DFT results

DFT-HSE06 gives Pd incorporated on the Y sublattice (Pd_Y) (8-fold site) in Y5Si3 (space group P63/mcm) (doped with 10% palladium) a DOS near E_F (about ±0.4 eV) of 0.400 states/eV per atom.
DFT-PBEsol predicts that Ta incorporated on the vanadium sublattice (Ta_V) in AlV2C MAX phase (1/16 substitution) has a DOS near E_F (about ±0.4 eV) of 0.529 states/eV per atom.